Rb2Ge2Se5 (P-43m) / r2SCAN+rVV10 / net spin moment 0.00 Bohr magnetons per atom
Ba16AuZr3O24 (P-1) / r2SCAN0 (remark: the magnetic order is undecided) / net spin moment 0.02 Bohr magnetons per atom
SrLa2Sb5Se4S8 (P1) / r²SCAN / net spin moment 0.00 Bohr magnetons per atom
TlBaPtTaO6 (F-43m) / r²SCAN / net spin moment 0.00 Bohr magnetons per atom
HfZr2V2MnGe3 (Pmmn) / r²SCAN / net spin moment 0.00 Bohr magnetons per atom
Be3WO4N4F4 (Pna2_1) / r²SCAN / net spin moment 0.00 Bohr magnetons per atom
CoPtGe2 (Pmn2_1) / r²SCAN / net spin moment 0.00 Bohr magnetons per atom
Tm15Co20Ni13 (F-43m) / r²SCAN (remark: 4f moments left out) / net spin moment 0.51 Bohr magnetons per atom
Os2GeSi2 (Pbcn) / r²SCAN / net spin moment 0.00 Bohr magnetons per atom
WMoO6 (R3) / r²SCAN / net spin moment 0.00 Bohr magnetons per atom
NaNd3Al2O8 (Amm2) / r²SCAN (remark: 4f moments left out) / net spin moment 0.00 Bohr magnetons per atom
Co2CuTe (P-3m1) / r²SCAN / net spin moment 0.00 Bohr magnetons per atom